Computed values

alpha-Al2O3, complex formed by Ge substituting for Al and C substituting for Al, charge +1, spin 1/2, about C3 symmetry, nucleus: O with 4 Al at 1.84 to 1.97 Å, 2.57 Å from the atom with the most spin, mean of 3 alike | DFT-HSE06 | ¹⁷O HFC principal value Aii (lowest in magnitude) -3.93 MHz | ¹⁷O A-tensor eigenvalue of intermediate magnitude -4.11 MHz | largest-magnitude principal value of the ¹⁷O hyperfine tensor -12.3 MHz | core-polarisation term of the isotropic ¹⁷O HFCC 1.73 MHz
monoclinic ZrO2 (space group P21/c), Fe on Zr's site, charge -2, spin 2, about C1 symmetry, nucleus: O with 3 Zr at 2.09 to 2.21 Å and 1 Fe at 2.29 Å, 2.29 Å from the atom with the most spin | DFT-HSE06 | ¹⁷O HFC principal value Aii (lowest in magnitude) -4.82 MHz | ¹⁷O A-tensor eigenvalue of intermediate magnitude -5.22 MHz | largest-magnitude principal value of the ¹⁷O hyperfine tensor -9.99 MHz | core-polarisation term of the isotropic ¹⁷O HFCC 0.77 MHz
ZnO, Rh substituting for Zn, charge +1, spin 1, about C3v symmetry, nucleus: O with 4 Zn at 1.96 to 1.98 Å, 4.97 Å from the atom with the most spin, mean of 6 alike | DFT-HSE06 | ¹⁷O HFC principal value Aii (lowest in magnitude) -1.01 MHz | ¹⁷O A-tensor eigenvalue of intermediate magnitude -1.02 MHz | largest-magnitude principal value of the ¹⁷O hyperfine tensor -2.35 MHz | core-polarisation term of the isotropic ¹⁷O HFCC 0.29 MHz
polar orthorhombic HfO2 (space group No. 29), La substituting for Hf, charge +2, spin 3/2, about C1 symmetry, nucleus: O with 2 Hf at 2.09 to 2.10 Å, 1 O at 2.26 Å and 1 La at 2.44 Å, 4.39 Å from the atom with the most spin | DFT-HSE06 (remark: a lower, rearranged state exists; the ground state is unsure; the defect's images may have set the spin's place; the electron may be partly the host's own) | ¹⁷O HFC principal value Aii (lowest in magnitude) 4.50 MHz | ¹⁷O A-tensor eigenvalue of intermediate magnitude 5.23 MHz | largest-magnitude principal value of the ¹⁷O hyperfine tensor -68.1 MHz | core-polarisation term of the isotropic ¹⁷O HFCC 20.9 MHz
bixbyite In2O3 (space group No. 206), complex formed by Zn substituting for In and Hf substituting for In, charge +1, spin 1/2, on the In site with 6 O at a mean 2.19 Å and the In site with 6 O at a mean 2.19 Å, about C1 symmetry, nucleus: O with 1 Zn at 2.08 Å and 3 In at 2.24 to 2.43 Å, with the most spin | DFT-HSE06 (remark: a lower, rearranged state exists) | ¹⁷O HFC principal value Aii (lowest in magnitude) 33.6 MHz | ¹⁷O A-tensor eigenvalue of intermediate magnitude 34.5 MHz | largest-magnitude principal value of the ¹⁷O hyperfine tensor -209 MHz | core-polarisation term of the isotropic ¹⁷O HFCC 71.1 MHz
ZrSiO4 (space group I41/amd), La on Zr's site next to Y on Zr's site, charge 0, spin 1, about C1 symmetry, nucleus: O with 1 Si at 1.65 Å and 2 Zr at 2.12 to 2.89 Å, with the most spin | DFT-HSE06 (remark: the defect's images may have set the spin's place) | ¹⁷O HFC principal value Aii (lowest in magnitude) 19.7 MHz | ¹⁷O A-tensor eigenvalue of intermediate magnitude 20.2 MHz | largest-magnitude principal value of the ¹⁷O hyperfine tensor -122 MHz | core-polarisation term of the isotropic ¹⁷O HFCC 39.9 MHz
zircon-type HfSiO4, complex formed by Si on the Hf site and B substituting for Si, charge 0, spin 1/2, about C1 symmetry, nucleus: O with 1 Si at 1.59 Å and 1 Hf at 2.00 Å, 2.12 Å from the atom with the most spin | DFT-HSE06 (remark: a lower, rearranged state exists) | ¹⁷O HFC principal value Aii (lowest in magnitude) -38.8 MHz | ¹⁷O A-tensor eigenvalue of intermediate magnitude -39.8 MHz | largest-magnitude principal value of the ¹⁷O hyperfine tensor -163 MHz | core-polarisation term of the isotropic ¹⁷O HFCC 34.0 MHz
Si2N2O (space group Cmc21), P on Si's site next to P on Si's site, charge +1, spin 1/2, about C1 symmetry, nucleus: O with 1 P at 1.50 Å, 2.22 Å from the atom with the most spin | DFT-HSE06 (remark: this charge is never the stable one) | ¹⁷O HFC principal value Aii (lowest in magnitude) -207 MHz | ¹⁷O A-tensor eigenvalue of intermediate magnitude -207 MHz | largest-magnitude principal value of the ¹⁷O hyperfine tensor -280 MHz | core-polarisation term of the isotropic ¹⁷O HFCC 17.0 MHz